Calculated properties

amorphous HfO2 with 6.7 OH per nm², reaction [C6H4FN]H* + Hf(NMe2)4 → [C6H4FN]Hf(NMe2)3* + HNMe2 (Hf(NMe2)4 = tetrakis(dimethylamido)hafnium) at a full inhibitor layer of FC6H4NH2 (bound by FC6H4NH2 + OH* → C6H5NF* + H2O; 3.3 per nm²), less one molecule per cell,, 1.19 nm² cell, gas at 10 Pa by transition-state theory on HSE06-D3(BJ)//r2SCAN+rVV10 (remark: not checked against measurements; one patch of a glass that a learned potential made; other bonds change too; with estimated vibrations) → log10 of the net rate per site in s⁻¹, ignoring competing reactions (150 °C) -3.7, log10 of the net rate per site in s⁻¹, ignoring competing reactions (250 °C) -4.1, log10 of the net rate per site in s⁻¹, ignoring competing reactions (350 °C) -4.4
bare Cu(111), reaction [C3H7O]* + Ru(EtCp)2 → EtCp* + [C3H7O]Ru(EtCp) (Ru(EtCp)2 = bis(ethylcyclopentadienyl)ruthenium) at a full inhibitor layer of isopropanol (bound by iPrOH → C3H7O* + ½ H2; 3.4 per nm²), less one molecule per cell,, 1.48 nm² cell, gas at 10 Pa by transition-state theory on r2SCAN+rVV10 (remark: not checked against measurements; a lower path may exist; an inhibitor lifts off the surface, over an unknown barrier; from a constrained structure, not a true saddle; the true top may be higher; with estimated vibrations) → log10 of the net rate per site in s⁻¹, ignoring competing reactions (150 °C) -27.4, log10 of the net rate per site in s⁻¹, ignoring competing reactions (250 °C) -22.3, log10 of the net rate per site in s⁻¹, ignoring competing reactions (350 °C) -18.8
amorphous SiO2 dried to 1.4 free OH per nm², with strained Si atoms exposed, reaction Ru(EtCp)2 → RuC14H17* + H* (Ru(EtCp)2 = bis(ethylcyclopentadienyl)ruthenium) at a full inhibitor layer of butanethiol (bound by BuSH → C4H9S* + H*; 0.7 per nm²), 1.45 nm² cell, gas at 10 Pa by transition-state theory on HSE06-D3(BJ)//r2SCAN+rVV10 (remark: not checked against measurements; from a constrained structure, not a true saddle; one patch of a glass that a learned potential made; the product can fall back, so it assumes a further step that takes 1 s; the slab has a lower form; with estimated vibrations) → log10 of the net rate per site in s⁻¹, ignoring competing reactions (150 °C) -16.8, log10 of the net rate per site in s⁻¹, ignoring competing reactions (250 °C) -16.2, log10 of the net rate per site in s⁻¹, ignoring competing reactions (350 °C) -16.2
clean TiN(100) surface, reaction C5H9O2* + H2 → tBuCOOH + H* at a full inhibitor layer of pivalic acid (bound by tBuCOOH → C5H9O2* + ½ H2; 3.9 per nm²), 1.78 nm² cell, gas at 10 Pa by transition-state theory on optB88-vdW//r2SCAN+rVV10 (remark: r2SCAN+rVV10 missed its lab check on layers' densities and losses; a higher saddle may lie on the way; the loss may only thin the layer; the reference surface relaxed to a lower form) → log10 of the net rate per site in s⁻¹, ignoring competing reactions (150 °C) -19.5, log10 of the net rate per site in s⁻¹, ignoring competing reactions (250 °C) -15.2, log10 of the net rate per site in s⁻¹, ignoring competing reactions (350 °C) -12.3, log10 of the net rate per site in s⁻¹, ignoring competing reactions (450 °C) -10.2